First-principles data

Ag3SbTe3 (space group R3c) by PET-OMAD-S (machine-learned potential) -> K_0 37 GPa
ZrGaAl2 (space group No. 139) by PBEsol -> K_0 110 GPa
V5Pt (space group Cmmm) by PBEsol -> K_0 224 GPa
Mg6CdO7 (space group No. 71) by PBEsol -> K_0 157 GPa
InGaMgO4 (space group No. 74) by PBEsol -> K_0 154 GPa
ZnCdCu4O6 (space group No. 25) by PBEsol -> K_0 90 GPa
Mg2Zn4SeS4Te (space group P3) by PBEsol -> K_0 63 GPa
PtNi2Si4 (space group No. 166) by PBEsol -> K_0 181 GPa
Ca2La4Co3Ni (space group No. 8) by PBEsol -> K_0 37 GPa
SrCaPt3Zn (space group No. 160) by MACE-MPA-0 (machine-learned potential) -> K_0 93 GPa
BaCdCuAs2 (space group I-4m2) by PET-OMAD-S (machine-learned potential) -> K_0 56 GPa
Hf2MoRu (space group No. 123) by PET-OMAD-S (machine-learned potential) -> K_0 165 GPa